Simulation summary

[HSE06 ΔSCF on r2SCAN+rVV10 geometries] bare GaN(10-10), Pt atom (bonded to 4 C, and to N of the surface) of intact adsorbed Pt(MeCp)Me3, coverage 1.01 per nm² (remark: not checked against measurements; partly dissociated, with a bond stretched by over 18%; at best metastable, as a reacted form is lower; less sure for a transition metal in a compound): core-level Pt 4f7/2 binding-energy shift (relative to Pt bonded to 8 C in gaseous Pt(MeCp)Me3) = -0.30 eV